Hf<sub>2</sub>ZrCu [P4/mmm] was studied in DFT (r2SCAN), where its ΔE<sub>f</sub> equals -0.07 eV per atom.

KNp2Se6 [Immm] was studied in r2SCAN+rVV10, where its ΔE<sub>f</sub> equals -1.40 eV per atom.

Within r2SCAN+U, MnIn(BO3)2 [P-1] is found to have a ΔE<sub>f</sub> of -2.35 eV per atom.

Within r2SCAN+rVV10, FrGdS<sub>4</sub> [P4/nbm] is found to have a ΔE<sub>f</sub> of -1.43 eV per atom.

Within DFT (r2SCAN), cubic SmPt4In [F-43m, #216] is found to have a ΔE<sub>f</sub> of -0.89 eV per atom.

Ti<sub>3</sub>Nb<sub>3</sub>Au<sub>2</sub> [R32] was studied in DFT (r2SCAN), where its ΔE<sub>f</sub> equals -0.30 eV per atom.

Within DFT (r2SCAN), Co<sub>4</sub>RhIr<sub>3</sub> [C2/m] is found to have a ΔE<sub>f</sub> of 0.07 eV per atom.

Within DFT (r2SCAN), Sr<sub>2</sub>MgAu<sub>4</sub>Zn<sub>3</sub> [P-4m2] is found to have a ΔE<sub>f</sub> of -0.57 eV per atom.

LiO<sub>2</sub> (lithium superoxide) [Pbca] was studied in DFT (r2SCAN), where its ΔE<sub>f</sub> equals -0.95 eV per atom.

Hf<sub>5</sub>ZrN<sub>3</sub> [C2/m] was studied in DFT (r2SCAN), where its ΔE<sub>f</sub> equals -1.35 eV per atom.

Within DFT (r2SCAN), Ag<sub>5</sub>Sb [Cmmm] is found to have a ΔE<sub>f</sub> of 0.04 eV per atom.

BaSrNiGe [R3m] was studied in r2SCAN+rVV10, where its ΔE<sub>f</sub> equals -0.39 eV per atom.